DFT results

| crystal | symmetry | method | remark | ΔH_mix relative to HfMoGe (Pnma) and HfTaGe (Pnma) [meV atom⁻¹] |
|---|---|---|---|---|
| MoTaHf2Ge2 | Pmc21 | DFT-LDA | doubtful: it includes the strain energy of another functional's geometry | -42.46 |